{"formula": "hexagonal BaTiS3", "sg": "P63/mmc", "case": "(10-11) surface, ending in half a plane of S over Ti and, on the other side, ending in half a plane of S over BaS", "xc": "r2SCAN meta-GGA", "mean surface energy [J/m²]": 0.42, "mean tensile surface stress averaged over directions [N/m]": 0.6}